1. ThNBr in P4/nmm: r²SCAN+rVV10 (remark: without LO-TO splitting) highest zone-center phonon 566 cm⁻¹
2. cubic palladium antimonide in Pm3̄m: r²SCAN formation energy -0.18 eV per atom
3. LiRh6BeP3 in P-6m2: GGA-PBEsol logarithmic mean energy of the phonons that couple 17.7 meV, product of λ and the phonons' mean square energy 190 meV²
4. tetragonal FeTl₂BrF₄ in P4/mmm: r²SCAN largest atomic moment 3.95 μB, magnetisation 0.00 T, lead of parallel spins over the best other order -151 meV per magnetic atom
5. Li2HgCl4 in I-42m: DFT-LDA volume 22.0 Å³ per atom
6. wulfenite (PbMoO4) in I41/a: r²SCAN+rVV10 density 6.92 g/cm³, cohesive energy 5.42 eV/atom; vs measured: density 6.7 g/cm³ (tetragonal, 298 K)
7. YSbTe in P4/nmm: r²SCAN+rVV10 density 6.71 g/cm³, energy above competing phases -68 meV/atom, cohesive energy 4.53 eV/atom, states at Fermi level 0.17 per eV per atom
8. monoclinic CrMnLa₂O₆ in C2/m: r²SCAN electron effective mass 0.97 electron masses
9. rhombohedral cadmium azide in R3̄m: r²SCAN electronic permittivity 3.46, lowest optical vibration at Γ -91 cm⁻¹, highest vibration at Γ, with the longitudinal shift 2306 cm⁻¹
10. hexagonal Ti₂Bi₂PoS₄ in P6̄m2: r²SCAN+D4 (remark: the magnetic order is undecided) magnetic moment 0.04 μB per atom
11. orthorhombic SnCsBr₂Cl in Pmc2₁: r²SCAN+rVV10 electron effective mass 0.21 electron masses
12. hexagonal PdMg₃ in P6₃/mmc: r²SCAN, from the optical spectrum plasma energy of the free electrons 6.81 eV
13. orthorhombic AgLi₅As₂ in Pmmn: HSE calculated least direct gap 1.49 eV, density 3.69 g/cm³, energy above competing phases -1 meV/atom
14. triclinic VNb₃Ba₂O₁₂ in P1: r²SCAN formation energy -3.03 eV per atom
15. rhombohedral BiLi₃Te₃ in R3c: r²SCAN electronic permittivity by r2SCAN 7.28
16. tetragonal LaTeCl in P4/nmm: r²SCAN+D4 (remark: without LO-TO splitting) highest zone-center phonon 238 cm⁻¹
17. GaAlSb2 in I-42d: HSE magnetic moment 0.00 μB per atom
18. cesium silver indium chloride double perovskite in Fm3̄m: HSE calculated least direct gap 2.59 eV, density 3.91 g/cm³, energy above competing phases -8 meV/atom
19. rhombohedral ZnRbH₃ in R3m: r²SCAN density 2.93 g/cm³, cohesive energy 1.98 eV/atom
20. tetragonal BiPt₂Sc₅ in I4/mcm: r²SCAN Fermi velocity 1.68 10⁵ m/s
21. MgRh2Al in Fm-3m: r²SCAN phonon-limited resistivity at 300 K along the best direction in r2SCAN 2.83 μΩ cm, ratio of the highest to the lowest resistivity by direction in r2SCAN 1, phonon-limited resistivity at 77 K by Ziman's formula in r2SCAN 0.36 μΩ cm, rise of the phonon-limited resistivity with temperature at 300 K in r2SCAN 0.381 % per K, Drude lifetime of the electrons at 300 K in r2SCAN 43.9 fs, plasma energy in r2SCAN 6.28 eV
22. orthorhombic MgNaSb in Pnma: r²SCAN+rVV10, averaged at 300 K mean hole mass 0.59 mₑ
23. NaNbO2F2 in Pc: at 0 K, r²SCAN largest clamped Pockels coefficient r 55.44 pm/V, largest clamped n³r 394.2 pm/V, largest clamped n³r over the permittivity along the field 17.53 pm/V
24. SrSbF5 in Pbcm: r²SCAN+rVV10 calculated Kane energy of the transition across the least direct gap 0.17 eV